formula  space group  system  method  D(E) averaged from about 0.2 eV below to about 0.2 eV above EF [states/eV per atom]
TiVCo2Si2  P21/m  (010) surface, 3.6 Å film  DFT-PBEsol  0.929
NbWGeSi3  Amm2  -  DFT-PBEsol  0.265